With PET-OMAD-S (machine-learned potential), we obtain for ZrS$_{2}$ (space group Fm$\bar{3}$m) a ΔH$_{f}$ of -1.38 eV/atom. Experiment gives ZrS2 (P-3m1) a formation enthalpy of -135.3 kcal/mol (298 K).
Calculations on CsB$_{2}$C$_{6}$ (space group Amm2) (uniaxially strained by +1.6% along [010]) with DFT-LDA (remark: doubtful: the k-mesh, or the interpolation on it, may be too coarse) yield an electronic density of states near the Fermi level (within about 0.2 eV) of 0.235 states/eV per atom.
With PBE+D3(BJ), we obtain for W$_{3}$NbS$_{8}$ (space group P$\bar{6}$m2) a volume of 17.6 A^3/atom.
With DFT-LDA, we obtain for LiMo$_{3}$S$_{6}$ (space group P$\bar{3}$m1) an electronic density of states near the Fermi level (within about 0.2 eV) of 0.561 states/eV per atom.
With GGA-PBEsol, we obtain for matlockite-type BaFBr (space group P4/nmm) (uniaxially strained by -1.2% along [110]) an ε(0) of 9.0.
Calculations on HfZr$_{2}$O$_{6}$ (space group Immm) with GGA-PBE yield an average electron effective mass of 0.87 m₀.
With PET-MAD-S 1.6 (machine-learned potential), we obtain for δ-AuSn (uniaxially strained by -2% along [11$\bar{2}$0]) (remark: without LO-TO splitting) a highest phonon wavenumber at q = 0 (without LO–TO splitting) of 157 cm^-1.
Calculations on LiYF$_{2}$I$_{2}$ (space group R3m) with PBE+D3(BJ) (remark: doubtful) yield a c lattice constant of 30.69 angstrom.
With GGA-PBEsol, we obtain for SiC$_{2}$ (space group P$\bar{3}$m1) (+1% equibiaxial strain in (0001)) a frequency of the lowest Γ-point optical mode (negative values denote imaginary frequencies) of 199.1 cm^-1.
With rev-vdW-DF2, we obtain for ordered GeS$_{0.125}$Se$_{0.875}$ (space group Pm) (shear strain of +1.2% between the [010] and [100] directions) an E$_{strained}$ − E$_{unstrained}$ of 0.433 meV per atom and a shear stress of 0.499 GPa.
Calculations on TaW$_{2}$CN$_{2}$ (space group P3m1) (at a pressure of 2 GPa) with GGA-PBEsol yield an electronic density of states near the Fermi level (within about 0.4 eV) of 0.500 states/eV per atom.
With HSE, we obtain for NaYAsBr (space group R3m) a calculated direct gap E$_{g}$,dir of 2.887 eV.
Calculations on MgCd$_{2}$PAs (space group P3m1) with GGA-PBE yield a volume of 22.0 A^3/atom.
With BLYP, we obtain for Ba$_{2}$ZnTeO$_{6}$ (space group Fm$\bar{3}$m) (+1% equibiaxial strain in (001)) (remark: doubtful) a hole effective mass m$_{h}$* harmonically averaged over directions of 1.258 m₀.
With PET-OMat-S (machine-learned potential), we obtain for AgCuAu$_{2}$Sn$_{2}$ (space group Cmcm) a Voigt–Reuss–Hill shear modulus of 19.88 GPa, an aggregate Young's modulus Y (VRH) of 55.35 GPa, a VRH Poisson's ratio of 0.392, a speed of sound (longitudinal, polycrystalline) of 3.167 km s⁻¹, a transverse acoustic velocity v$_{T}$ in polycrystalline form of 1.334 km s⁻¹ and a Debye characteristic temperature from elastic data of 165.8 K.
Calculations on CdZn$_{2}$O$_{3}$ (space group Cm) (uniaxially strained by +1.5% along [100]) with PBE+D3 yield an E$_{strained}$ − E$_{unstrained}$ of 0.888 meV per atom and a uniaxial stress (tension positive) of 1.391 GPa.